Q: What does r2SCAN give for HfS [I4<sub>1</sub>md] (remark: without LO-TO splitting)?
A: The top zone-centre optical mode is 361 cm⁻¹.

Q: What does PET-OMat-S (machine-learned potential) give for Ni<sub>2</sub>HfSi<sub>2</sub> [I4/mmm] (remark: without LO-TO splitting)?
A: The top zone-centre optical mode is 504 cm⁻¹.

Q: What does PBEsol give for Hg<sub>2</sub>SeTe [R3m] (remark: without LO-TO splitting)?
A: The top zone-centre optical mode is 167 cm⁻¹.

Task: estimate the r2SCAN result for CaAg2S2 [I4/mmm] (remark: without LO-TO splitting).
Answer: top zone-centre optical mode 280 cm⁻¹

Task: estimate the r2SCAN result for BiAgLi<sub>2</sub>Br<sub>6</sub> [R3] (remark: without LO-TO splitting).
Answer: top zone-centre optical mode 224 cm⁻¹

Q: What does PBEsol give for HgYCsBr<sub>6</sub> [P312] (remark: without LO-TO splitting)?
A: The top zone-centre optical mode is 197 cm⁻¹.

Q: What does BEEF-vdW give for Ni<sub>3</sub>ZrSi<sub>2</sub> [P6/mmm] (remark: without LO-TO splitting)?
A: The top zone-centre optical mode is 440 cm⁻¹.

Q: What does r2SCAN give for W2N [P63/mmc] (+4.5% biaxial strain in the (10-10) plane) (remark: without LO-TO splitting)?
A: The top zone-centre optical mode is 489 cm⁻¹.

Task: estimate the rVV10 result for YPSe<sub>4</sub> [P-1] (0.5 GPa) (remark: without LO-TO splitting).
Answer: top zone-centre optical mode 431 cm⁻¹

Q: What does PBEsol give for BiO<sub>2</sub> [C2/c] (uniaxial [100] strain of -0.8%) (remark: without LO-TO splitting)?
A: The top zone-centre optical mode is 639 cm⁻¹.

Task: estimate the r2SCAN result for Mn<sub>2</sub>Ni<sub>3</sub>Co [P2/m] (in the CoNi<sub>3</sub>Al<sub>2</sub> lattice) (remark: without LO-TO splitting).
Answer: top zone-centre optical mode 312 cm⁻¹

Task: estimate the PET-OMat-S (machine-learned potential) result for GaCuNi<sub>2</sub> [P4/mmm] (strained +4.5% in shear between [110] and [001]) (remark: without LO-TO splitting).
Answer: top zone-centre optical mode 278 cm⁻¹

Q: What does PET-OMat-S (machine-learned potential) give for Ir<sub>2</sub>FeMo [I-4m2] (remark: without LO-TO splitting)?
A: The top zone-centre optical mode is 203 cm⁻¹.

Q: What does PBEsol give for TaRb<sub>2</sub>FrO<sub>4</sub> [I-42m] ((001) biaxial strain, ε = -1%) (remark: without LO-TO splitting)?
A: The top zone-centre optical mode is 820 cm⁻¹.

Task: estimate the PBEsol result for Al<sub>2</sub>GaIn<sub>3</sub>Sb<sub>6</sub> [Pmm2] (remark: without LO-TO splitting).
Answer: top zone-centre optical mode 303 cm⁻¹

Task: estimate the MACE-MPA-0 (machine-learned potential) result for L11 PtCu [R-3m] (at 3 GPa) (remark: without LO-TO splitting).
Answer: top zone-centre optical mode 230 cm⁻¹

Q: What does r2SCAN give for Ag<sub>5</sub>Ir<sub>2</sub> [C2/m] (remark: without LO-TO splitting)?
A: The top zone-centre optical mode is 192 cm⁻¹.

Task: estimate the r2SCAN result for PbGe3 [I-42d] (on the lattice of SnGe3) (remark: without LO-TO splitting).
Answer: top zone-centre optical mode 286 cm⁻¹

Task: estimate the PET-OMat-S (machine-learned potential) result for TiZrGe<sub>2</sub>O<sub>8</sub> [Immm] (2.5 GPa) (remark: without LO-TO splitting).
Answer: top zone-centre optical mode 794 cm⁻¹

Q: What does HSE06 give for Zr<sub>3</sub>Mg [I4/mmm] (remark: without LO-TO splitting)?
A: The top zone-centre optical mode is 264 cm⁻¹.

Task: estimate the SevenNet-l3i5 (machine-learned potential) result for GeSb<sub>3</sub> [R-3m] (remark: without LO-TO splitting).
Answer: top zone-centre optical mode 153 cm⁻¹

Q: What does r2SCAN give for GaIn<sub>4</sub>N<sub>5</sub> [Imm2] (remark: without LO-TO splitting)?
A: The top zone-centre optical mode is 633 cm⁻¹.

Q: What does PET-OMAD-S (machine-learned potential) give for Mo<sub>2</sub>LaSi<sub>2</sub>C [P4/mmm] (remark: without LO-TO splitting)?
A: The top zone-centre optical mode is 582 cm⁻¹.

Q: What does SevenNet-l3i5+D3(BJ) (machine-learned potential) give for SnSTe [I2<sub>1</sub>2<sub>1</sub>2<sub>1</sub>] (uniaxial ε_[100] = -3%, ε<sub>⊥</sub> = 0) (remark: doubtful: it relaxed to a cell whose proportions differ from the given one's by over 8%; without LO-TO splitting)?
A: The top zone-centre optical mode is 294 cm⁻¹.

Q: What does r2SCAN give for LiRbBr<sub>2</sub> [Immm] (6 GPa) (remark: without LO-TO splitting)?
A: The top zone-centre optical mode is 468 cm⁻¹.

Q: What does HSE06 give for triclinic CaGe<sub>2</sub>O<sub>5</sub> (remark: without LO-TO splitting)?
A: The top zone-centre optical mode is 887 cm⁻¹.

Q: What does HSE06 give for Rb2Na2HfS4 [C222] (remark: without LO-TO splitting)?
A: The top zone-centre optical mode is 377 cm⁻¹.

Q: What does r2SCAN give for MgCd<sub>4</sub>S<sub>5</sub> [I-4m2] (remark: without LO-TO splitting)?
A: The top zone-centre optical mode is 362 cm⁻¹.

Q: What does HSE12 give for PdCu<sub>2</sub>Cr [P4/mmm] (in the CrPt<sub>2</sub>Pd lattice) (remark: without LO-TO splitting)?
A: The top zone-centre optical mode is 206 cm⁻¹.

Q: What does PBEsol give for LaRb<sub>3</sub>Cl<sub>6</sub> [C2/m] (remark: without LO-TO splitting)?
A: The top zone-centre optical mode is 250 cm⁻¹.

Task: estimate the PBEsol result for Cu<sub>2</sub>BaO<sub>2</sub> [I4<sub>1</sub>/amd] (remark: without LO-TO splitting).
Answer: top zone-centre optical mode 610 cm⁻¹

Q: What does r2SCAN give for Ir<sub>8</sub>Mn [I4/mmm] (remark: without LO-TO splitting)?
A: The top zone-centre optical mode is 232 cm⁻¹.